orthorhombic HfO2 (hafnium oxide) (space group Pca2_1), Ta-for-Hf substitution complexed with a C-for-O substitution (Ta_Hf–C_O), charge 0, spin 1/2, on the O site with 3 Hf at a mean 2.10 Å, about C1 symmetry, nucleus: O with 3 Hf at 2.04 to 2.14 Å, 2.73 Å from the atom with the most spin; PBEsol on HSE06 geometries (remark: this charge is never the stable one; the electron may be partly the host's own); ¹⁷O A_iso: -13.8 MHz; ¹⁷O dipolar hyperfine coupling T (A∥ = a_iso + 2T): -6.67 MHz; e²qQ/h for ¹⁷O: 1.54 MHz; Voronoi spin population of the atom: 0.045 electrons
monoclinic ZrO2 (space group P21/c), Ta on Zr's site next to a vacancy of O, charge 0, spin 1/2, on the O site with 4 Zr at a mean 2.21 Å, about C1 symmetry, nucleus: O with 4 Zr at 2.11 to 2.34 Å, 3.89 Å from the atom with the most spin; PBEsol on HSE06 geometries; ¹⁷O A_iso: -1.74 MHz; ¹⁷O dipolar hyperfine coupling T (A∥ = a_iso + 2T): -2.29 MHz; e²qQ/h for ¹⁷O: -1.29 MHz; Voronoi spin population of the atom: 0.026 electrons
alpha-alumina, F-for-O substitution complexed with a Ca-for-Al substitution (F_O–Ca_Al), charge +1, spin 1/2, about C1 symmetry, nucleus: O with 3 Al at 1.86 to 1.95 Å, 1 O at 2.12 Å and 1 Ca at 2.13 Å, 2.12 Å from the atom with the most spin; HSE06; ¹⁷O A_iso: -69.7 MHz; ¹⁷O dipolar hyperfine coupling T (A∥ = a_iso + 2T): -71.7 MHz; e²qQ/h for ¹⁷O: -6.63 MHz; quadrupolar asymmetry parameter η_Q: 0.25; Voronoi spin population of the atom: 0.428 electrons; net s-electron spin within the atom's projector augmented-wave sphere: 0.011 electrons
α-quartz silica (space group P3_221), S-for-O substitution complexed with a Hf-for-Si substitution (S_O–Hf_Si), charge +3, spin 1/2, about C1 symmetry, nucleus: O with 2 Si at 1.59 to 1.64 Å, 3.01 Å from the atom with the most spin; r2SCAN on HSE06 geometries (remark: in a test radical the isotropic part was over 25% off the all-electron value); ¹⁷O A_iso: -6.80 MHz; ¹⁷O dipolar hyperfine coupling T (A∥ = a_iso + 2T): -2.23 MHz
tetragonal germanium dioxide, Fe-for-Ge substitution (Fe_Ge), charge -1, spin 5/2, about D2h symmetry, nucleus: O with 3 Ge at 1.87 to 1.89 Å, 4.37 Å from the atom with the most spin, mean of 2 alike; r2SCAN on HSE06 geometries (remark: in a test radical the isotropic part was over 25% off the all-electron value); ¹⁷O A_iso: -2.11 MHz; ¹⁷O dipolar hyperfine coupling T (A∥ = a_iso + 2T): -0.29 MHz
tetragonal strontium titanate (space group I4/mcm), O vacancy complexed with a Mg-for-Ti substitution (V_O–Mg_Ti), charge +1, spin 1/2, on the O site with 4 Sr and 2 Ti at a mean 2.49 Å, about C1 symmetry, nucleus: O with 2 Ti at 1.95 to 2.23 Å and 3 Sr at 2.63 to 2.89 Å, with the most spin, mean of 2 alike; r2SCAN on HSE06 geometries (remark: this charge is never the stable one; some of the distortion may be the host's own; in a test radical the isotropic part was over 25% off the all-electron value); ¹⁷O A_iso: -63.4 MHz; ¹⁷O dipolar hyperfine coupling T (A∥ = a_iso + 2T): -66.7 MHz
hafnon (hafnium silicate), O vacancy complexed with a La-for-Hf substitution (V_O–La_Hf), charge 0, spin 1/2, about Cs symmetry, nucleus: O with 1 Si at 1.61 Å, 1 Hf at 2.16 Å and 1 La at 2.31 Å, 5.65 Å from the atom with the most spin; HSE06 (remark: this charge is never the stable one); ¹⁷O A_iso: -6.51 MHz; ¹⁷O dipolar hyperfine coupling T (A∥ = a_iso + 2T): -0.79 MHz; e²qQ/h for ¹⁷O: -2.86 MHz; quadrupolar asymmetry parameter η_Q: 0.48; Voronoi spin population of the atom: 0.005 electrons; net s-electron spin within the atom's projector augmented-wave sphere: 0.001 electrons
rutile (titanium dioxide), Pt-for-Ti substitution (Pt_Ti), charge +2, spin 1, about C1 symmetry, nucleus: O with 3 Ti at 1.96 to 1.97 Å, 2.76 Å from the atom with the most spin, mean of 3 alike; HSE06; ¹⁷O A_iso: -2.39 MHz; ¹⁷O dipolar hyperfine coupling T (A∥ = a_iso + 2T): -1.76 MHz; e²qQ/h for ¹⁷O: 1.82 MHz; quadrupolar asymmetry parameter η_Q: 0.82; Voronoi spin population of the atom: 0.023 electrons; net s-electron spin within the atom's projector augmented-wave sphere: 0.001 electrons
periclase (magnesium oxide), F-for-O substitution complexed with a B-for-Mg substitution (F_O–B_Mg), charge +1, spin 1/2, about Cs symmetry, nucleus: O with 5 Mg at 1.97 to 2.06 Å, 2.77 Å from the atom with the most spin, mean of 2 alike; PBEsol on HSE06 geometries; ¹⁷O A_iso: -45.6 MHz; ¹⁷O dipolar hyperfine coupling T (A∥ = a_iso + 2T): -4.70 MHz; e²qQ/h for ¹⁷O: 1.19 MHz; Voronoi spin population of the atom: 0.043 electrons
ordered Hf0.5Zr0.5O2 (space group Pc), W-for-Hf substitution (W_Hf), polar orthorhombic phase, Hf and Zr in alternate (001) planes, charge -2, spin 1, about C1 symmetry, nucleus: O with 2 Zr at 2.12 to 2.24 Å, 1 W at 2.18 Å and 1 Hf at 2.24 Å, 2.18 Å from the atom with the most spin; HSE06 (remark: this charge is never the stable one); ¹⁷O A_iso: -4.12 MHz; ¹⁷O dipolar hyperfine coupling T (A∥ = a_iso + 2T): 2.30 MHz; Voronoi spin population of the atom: 0.076 electrons; net s-electron spin within the atom's projector augmented-wave sphere: 0.001 electrons; p contribution to the site's PAW-sphere spin magnetisation: 0.020 electrons
wurtzite zinc oxide, Li-for-Zn substitution complexed with a Cu-for-Zn substitution (Li_Zn–Cu_Zn), charge -1, spin 1/2, about Cs symmetry, nucleus: O with 1 Cu at 1.86 Å, 2 Zn at 1.94 Å and 1 Li at 2.03 Å, 1.86 Å from the atom with the most spin; DD-PBE0 on HSE06 geometries; ¹⁷O A_iso: -32.8 MHz; ¹⁷O dipolar hyperfine coupling T (A∥ = a_iso + 2T): -20.7 MHz; e²qQ/h for ¹⁷O: 3.51 MHz; Voronoi spin population of the atom: 0.120 electrons
β-gallium oxide (space group C2/m), Ti-for-Ga substitution complexed with a Ca-for-Ga substitution (Ti_Ga–Ca_Ga), charge +1, spin 1/2, on the Ga site with 6 O at a mean 2.00 Å and the Ga site with 6 O at a mean 2.00 Å, about C1 symmetry, nucleus: O with 3 Ga at 1.86 to 1.95 Å, 2.76 Å from the atom with the most spin; HSE06; ¹⁷O A_iso: -8.04 MHz; ¹⁷O dipolar hyperfine coupling T (A∥ = a_iso + 2T): -7.49 MHz; e²qQ/h for ¹⁷O: 6.71 MHz; quadrupolar asymmetry parameter η_Q: 0.15; Voronoi spin population of the atom: 0.040 electrons; net s-electron spin within the atom's projector augmented-wave sphere: 0.001 electrons